1. Ni2Ge (dinickel germanide) (P6_3/mmc, #194), -1% (0001) biaxial strain: DFT-r2SCAN strain perpendicular to the (0001) plane 0.744 %
2. indium gallium nitride (In2GaN3) (P-3m1, #164), +1% (0001) biaxial strain: DFT-PBEsol strain perpendicular to the (0001) plane -0.496 %
3. copper tin chloride (Cu2SnCl6) (R3, #146), -3% (0001) biaxial strain: r²SCAN+D3(BJ) strain perpendicular to the (0001) plane 1.592 %
4. Ga2B4As3Sb3 (P3m1, #156), -1% (0001) biaxial strain: DFT-r2SCAN strain perpendicular to the (0001) plane 0.314 %
5. Al-Zn compound AlZn3 (R-3m, #166), -3% (0001) biaxial strain: DFT-r2SCAN (remark: doubtful: the k-mesh, or the interpolation on it, may be too coarse) strain perpendicular to the (0001) plane 6.000 %
6. Be3ZnS2Se2 (R3m, #160), -4.5% (0001) biaxial strain: DFT-r2SCAN strain perpendicular to the (0001) plane 2.000 %
7. WSTe (R3m, #160), -1% (0001) biaxial strain: r²SCAN+D3(BJ) strain perpendicular to the (0001) plane 0.508 %
8. K4SeSO6 (P3m1, #156), -3% (0001) biaxial strain: DFT-r2SCAN strain perpendicular to the (0001) plane 3.363 %
9. HfZr2S2Se4 (P3m1, #156), +0.75% (0001) biaxial strain: r²SCAN+D3(BJ) strain perpendicular to the (0001) plane -0.346 %
10. BiSeBr (bismuth selenobromide) (P6_3mc, #186), +1.5% (0001) biaxial strain: HSE06+D3 strain perpendicular to the (0001) plane -1.324 %
11. SnGeSSe (R3m), +3% biaxial strain in the (0001) plane: DFT-r2SCAN strain perpendicular to the (0001) plane -4.785 %
12. indium tungsten oxide (In6WO12) (R-3, #148), +1.5% (0001) biaxial strain: DFT-r2SCAN strain perpendicular to the (0001) plane -1.260 %
13. sodium rubidium thallium fluoride (NaRb2TlF6) (R-3, #148), -1.5% (0001) biaxial strain: DFT-r2SCAN strain perpendicular to the (0001) plane 1.568 %
14. GaAlB2N4 (R3m, #160), +0.5% (0001) biaxial strain: DFT-r2SCAN strain perpendicular to the (0001) plane -0.150 %
15. B3P2Sb (P3m1, #156), +1.5% (0001) biaxial strain: DFT-r2SCAN strain perpendicular to the (0001) plane -0.320 %
16. Al2B3N5 (R3m, #160), -1.5% (0001) biaxial strain: DFT-r2SCAN strain perpendicular to the (0001) plane 0.353 %
17. Ti-Pd-Al compound TiPdAl (P6_3/mmc, #194), -1% (0001) biaxial strain: DFT-r2SCAN strain perpendicular to the (0001) plane 1.283 %
18. GaAl5N5P (P3m1), +3% biaxial strain in the (0001) plane: DFT-PBEsol strain perpendicular to the (0001) plane -2.299 %
19. gallium aluminum nitride (GaAl2N3) (P3m1, #156), +2% (0001) biaxial strain: DFT-r2SCAN strain perpendicular to the (0001) plane -0.729 %
20. SrCdAsI (R-3m, #166), +2% (0001) biaxial strain: r²SCAN+D3(BJ) strain perpendicular to the (0001) plane -1.394 %
21. barium strontium manganese oxide (Ba2SrMn2O8) (R-3m, #166), -0.75% (0001) biaxial strain: DFT-HSE06 strain perpendicular to the (0001) plane 0.518 %
22. Zr3S4Te2 (P3m1, #156), -3% (0001) biaxial strain: r²SCAN+D3(BJ) strain perpendicular to the (0001) plane 1.376 %
23. BaTiP2S8 (P-3, #147), +4.5% (0001) biaxial strain: DFT-r2SCAN strain perpendicular to the (0001) plane -2.628 %
24. Mg4SnSe2Te3 (R3m, #160), +2% (0001) biaxial strain: DFT-r2SCAN strain perpendicular to the (0001) plane -1.369 %